DFT results

crystal & space group & case & theory & surface energy [J/m²] \\
\hline
SnTaNbO6 & Cm & (20-3) surface & r²SCAN & 0.5 \\
(100)-oriented intermetallic MgIn$_3$ surface & Pm-3m, No. 221 & - & r²SCAN+rVV10 & 0.7 \\
(101)-oriented defect chalcopyrite cadmium indium telluride surface & - & - & r²SCAN+rVV10 & 0.5 \\
Li2CuO2 & Immm & (011) surface & r²SCAN & 0.6 \\
(11-23)-oriented Chevrel phase Mo$_6$InSe$_8$ surface & R-3, No. 148 & - & r²SCAN & 0.4 \\
double perovskite Ca₂ScTaO₆ (11-1) & - & - & GGA-PBEsol & 1.3 \\
(111)-oriented copper molybdate-III surface & P-1, No. 2 & - & r²SCAN+U & 0.4 \\
(113)-oriented tungsten digermanide surface & Pnma, No. 62 & - & r²SCAN & 1.9 \\
niobium boride Nb$_2$B & I4/mcm, No. 140 & (312) face & r²SCAN & 2.9 \\
(100)-oriented intermetallic Mn$_2$Ga$_3$ surface & P4/m, No. 83 & - & r²SCAN & 1.1 \\
(11-3)-oriented double perovskite UCaSr$_2$O$_6$ surface & - & - & r²SCAN & 1.1 \\
niobium telluride NbTe$_5$ & Cmcm, No. 63 & (010) face & r²SCAN+rVV10 & 0.1 \\
HfIrCu & Imma & (001) surface & r²SCAN & 2.1 \\
(111)-oriented intermetallic NbVCo surface & Amm2, No. 38 & - & r²SCAN & 2.9 \\
HfNi2B2 & I4/mmm & (103) surface, no spin & r²SCAN & 2.6 \\
(10-3)-oriented Sb$_3$AsTe$_6$ surface & P2$_1$/m, No. 11 & - & r²SCAN+D4 & 0.2 \\
(10-10)-oriented Sc$_3$SbN$_2$ surface & P6$_3$/mmc, No. 194 & - & r²SCAN+rVV10 & 1.4 \\
tantalum niobium carbide Ta$_2$Nb$_2$C$_3$ & C2/m, No. 12 & (101) face & r²SCAN & 2.2 \\
(101)-oriented Y$_2$GeAs surface & Cmcm, No. 63 & - & r²SCAN+rVV10 & 1.0 \\
(211)-oriented intermetallic MgZrGa$_2$ surface & P4/mmm, No. 123 & - & r²SCAN & 1.3 \\
(10-10)-oriented intermetallic TcIr surface & P-6m2, No. 187 & - & r²SCAN & 3.1 \\
(041)-oriented intermetallic Y$_2$Ni$_2$In surface & Cmmm, No. 65 & no spin & r²SCAN & 1.2 \\
(100)-oriented ordered Hf$_{0.5}$Ti$_{0.5}$W$_2$ surface & F-43m, No. 216 & - & GGA-PBEsol & 3.4 \\
Zn15PdO16 & P1 & (010) surface & r²SCAN & 1.0 \\